Computed values

Rb3Pm2SmS6 (C2/m); r2SCAN+rVV10; electron DOS mass mde 1.4 m0; electron effective density of states (Nc) at room temperature 4e+19 per cm³; ΔE to next CB 0.38 eV; effective mass of holes 0.91 m0; density of states effective mass of holes 1.8 m0; effective DOS Nv (T = 300 K) 6e+19 per cm³
CsDyTe4 (P4/nbm); r2SCAN+rVV10; electron DOS mass mde 2.4 m0; electron effective density of states (Nc) at room temperature 9e+19 per cm³; ΔE to next CB 0.00 eV; effective mass of holes 0.39 m0; density of states effective mass of holes 0.94 m0; effective DOS Nv (T = 300 K) 2.3e+19 per cm³
Ir4LaSc5 (P4/mmm); r2SCAN meta-GGA; average atomic basin volume of lanthanum from Bader analysis 34.9 Å^3; average atomic basin volume of scandium from Bader analysis 11.2 Å^3; average atomic basin volume of iridium from Bader analysis 25.5 Å^3
Ag2RhY (I4/mmm); r2SCAN meta-GGA; interband contribution to ε2 at 3 eV 14; interband contribution to ε2 at 5 eV 6.6
As3Ge3Ti10 (P-62m); r2SCAN meta-GGA; interband contribution to ε2 at 3 eV 11; interband contribution to ε2 at 5 eV 11
Hf3Se2 (I4/mmm); r2SCAN+rVV10; B0 69 GPa
Na3CeF8 (Pm-3m); r2SCAN meta-GGA; density of states at the Fermi level 0.63 per eV per atom
Br6Rb2SnZn (R-3), 119Sn Mössbauer spectrum; r2SCAN+rVV10; isomer shift at Sn nuclei (CaSnO3 or SnO2 standard) 4.13 mm/s; ΔEQ(Sn) -0.09 mm/s; principal EFG component Vzz at the Sn site 1.05 ×10²¹ V/m²; (Vxx − Vyy)/Vzz at the Sn site 0.00